Simulation summary

* Sn2F3I (space group Cmcm): DFT-PBEsol electron effective mass 0.38 m_e
* hexagonal GaInO3: DFT-PBEsol electron effective mass 0.19 m_e